First-principles data

Q: What does CCSD(T)//ωB97X-D3(BJ) give for the formation of RuH(OH)Cl2(CO)2 from RuCl2(CO)2 and H2O by gas-phase oxidative addition (remark: the same calculation in ωB97M-V missed its lab check on activation energies; its basis overbinds saddles with such heavy atoms, so the barrier is probably too low)?
A: The enthalpy of activation at 298 K (singlet pathway, from separated reactants) is 112.5 kJ/mol.

Q: What does RPBE//rev-vdW-DF2 give for the reaction Mo(PhEt)2* → Mo(cyclo[C(CHCH3)CHCHCHCHCH])(PhEt)* + H* on Mo(110) precovered with 4.6 NH per nm² (1.75 nm² cell, PhEt: ethylbenzene) (remark: the barrier may be far too high, as the path may not begin at the reactant's lowest pose; the reactant is unbound in this method, so this means little)?
A: The activation energy (Ea) relative to the adsorbed reactant state is 0.47 eV.

Task: estimate the r2SCAN+rVV10//rev-vdW-DF2 result for the reaction 31 Ni(CH2CHCH2)2(g) + 6 Si2Cl6(g) + 18 H2(g) → Ni31Si12(s) + 31 CH3CHCH2(g) + 31 CH2CCH2(g) + 36 HCl(g) (remark: this method missed its lab check, putting depositions too far uphill).
Answer: reaction energy without zero-point or thermal corrections 16.38 eV, Gibbs free energy of reaction at 200 °C and 1 bar partial pressure of each gas -20.94 eV, Gibbs free energy of reaction at 300 °C and 1 bar partial pressure of each gas -28.28 eV and Gibbs free energy of reaction at 400 °C and 1 bar partial pressure of each gas -35.52 eV

Q: What does r2SCAN on r2SCAN+rVV10 geometries give for a surface Hf atom (bonded to 6 O, and to Cl of the adsorbate; 1.1 Å below the adsorbate-free surface's top heavy atom) beside intact adsorbed BCl3 on bare monoclinic HfO2(001) (coverage 0.95 per nm²) (remark: the surface is metastable, as it has a lower form; at best metastable, as a reacted form is lower; a bond of the surface opens)?
A: The initial-state Bader charge of Hf (no core hole) is 2.59 e and the net Bader charge of the core-ionized hafnium atom, core-hole charge included is 2.72 e.

Q: What does HSE06 on r2SCAN geometries give for an O atom (neighbours In at 2.10 Å (which has 5 O), In at 2.17 Å (5 O), In at 2.27 Å (6 O), In at 2.34 Å (5 O); 2.79 Å from the defect) at an O vacancy with one H 3.6 Å away (charge 0; as H on metal; the missing O was bonded to 4 In; the metals nearest to the vacant site are In at 2.0 Å, In at 2.2 Å, In at 2.4 Å, In at 2.5 Å and In at 3.5 Å) in amorphous In-Zn oxide (In:Zn = 5:1) (remark: a learned potential made the glass; it may ionize in a larger cell; this form is never the stable one in HSE06)?
A: The spin-up minus spin-down s-electron count in the atomic PAW sphere is 0.005 electrons and the np↑ − np↓ within the atomic PAW sphere is 0.034 electrons.

Task: estimate the PBEsol on HSE06 geometries result for Be on Ga's site next to Mg on Ga's site in wurtzite GaN (P63mc) (charge -1, spin 1/2, about C1 symmetry, nucleus: Ga with 4 N at 1.93 to 1.97 Å, 1.97 Å from the atom with the most spin).
Answer: nuclear quadrupole coupling constant (NQCC) of gallium-69 4.94 MHz and N↑ − N↓ in the atom's Voronoi cell -0.001 electrons

Task: estimate the harmonic transition-state theory on rev-vdW-DF2 result for the reaction Al(iPr-amd)(CH3)* → Al(CH3)* + iPr-amd* on Al-terminated Ni2Al3(10-11) (iPr-amd: N,N'-diisopropylacetamidinate) (remark: this method missed its lab check on barriers; DFT didn't follow the whole path).
Answer: log10(k1/s⁻¹), forward step, T = 200 °C -1.1, log10(k1/s⁻¹), forward step, T = 300 °C 1.3, log10(k1/s⁻¹), forward step, T = 400 °C 3.0 and log10 of the reverse rate coefficient in s⁻¹ per surface site at 300 °C, for unit coverages of the reacting species -1.3

Task: estimate the HSE06-D3(BJ)//r2SCAN+rVV10 result for the reaction ZrCp(NMe2)3 → Zr(C5H5)(NMe2)2* + NMe2* (dissociative adsorption) on uncovered Ge(100)-p(2×2) with buckled surface dimers (1.28 nm² cell) (remark: r2SCAN+rVV10 missed its lab check on barriers; a higher saddle may lie on the way; the saddle covers only a later part of the step).
Answer: Ea from the start of the path 0.01 eV, apparent activation energy (TS relative to the separated reactants) -2.02 eV and energetic span of the reaction path (largest rise from any state to a later one) 0.01 eV